Simulation summary

r2SCAN+rVV10 with HSE06 band edges gives a Fm3̄m ZrO₂(111)/R3̄m RbDyO₂(0001) heterostructure (remark: 4f levels left out) a valence band offset ΔEv (positive if lower in RbDyO₂) of -3.95 eV and a conduction band offset ΔEc (positive if lower in RbDyO₂) of -3.99 eV. r2SCAN+rVV10 gives a P6₃/mmc Re(0001)/P4₂/nmc HfO₂(101) junction a shortest interfacial contact distance of 2.19 angstrom and an interface dipole Δ of 0.864 eV. r2SCAN+rVV10 with HSE06 band edges gives a Fm3̄m MgS(100)/Pnma Ca₂Sn(001) heterostructure a valence band offset ΔEv (positive if lower in Ca₂Sn) of -3.26 eV and a conduction band offset ΔEc (positive if lower in Ca₂Sn) of 0.197 eV. r2SCAN with HSE06 band edges gives Mo3Ge on Ge(111) an electron barrier height of 0.761 eV and a hole barrier height of -0.108 eV.